Computed values

formula; symmetry; system; theory; remark; initial-state Hf 4f core-level binding energy shift relative to the pristine crystal for an atom 2.7 Å from the defect center [eV]; initial-state Hf 4f core-level binding energy shift relative to the pristine crystal for an atom 2.8 Å from the defect center [eV]; initial-state Hf 4f core-level binding energy shift relative to the pristine crystal for an atom 4.0 Å from the defect center [eV]
monoclinic HfO₂; P2₁/c; S-Y pair (S_O–Y_Hf), charge state -1, at the O site coordinated by 3 Hf at 2.04–2.14 Å; DFT (r2SCAN); "such values missed their lab check, which had only other elements; the frozen core may make Hf's shifts 10 to 20% too large"; -0.29; -0.30; -0.12